Computed values

According to DFT-LDA, AlInScN₃ (space group P3m1, no. 156) (-1.5% biaxial strain in the (10-10) plane) has a cell volume per atom of 10.3 Å^3/atom. According to PET-OMat-S (machine-learned potential), Mo₃WTa₃ (space group R3m, no. 160) has a heat of formation of -0.14 eV/atom. According to HSE06@PBE, SnHfSiO6 (space group P2) has a calculated smallest valence-to-conduction band gap at the same k-point of 5.442 eV. According to PET-OMat-S (machine-learned potential), PdCo₂RuSi₈ (space group R3m, no. 160) has a C44 of 57.21 GPa.